Calculated properties

RbCaCdBr₅ (space group C2/c) was studied in r²SCAN+rVV10, where its nearest neighbours (Cd–Br) equals 2.59 Å, its nearest neighbours (Ca–Br) equals 2.78 Å and its nearest neighbours (Rb–Br) equals 3.36 Å.

Y5SnS4 (space group I4/m) was studied in r2SCAN meta-GGA, where its energy of formation equals -2.0 eV/atom.